First-principles data

We ran HSE06 hybrid DFT on Ca3Be2Cu2As4 [P-3m1] and found that its E_f is -0.81 eV per atom.
When TaMoPtNi [Pmmm] is calculated with HSEsol, the calculated VBM–CBM gap is 0.00 eV.